First-principles data

When the hexagonal CdSe(10-10)/Mg2Sn(111) heterojunction is calculated with r2SCAN+rVV10 with HSE06 band edges, the valence band offset E_v(CdSe) − E_v(Mg2Sn) is -1.49 eV and the conduction band offset E_c(CdSe) − E_c(Mg2Sn) is -0.0698 eV.
When AlGaN2(100) [wurtzite (11-20)] on top of SiO2(101) (P4_12_12) is calculated with r2SCAN+rVV10, the closest atomic contact across the interface is 1.72 Å.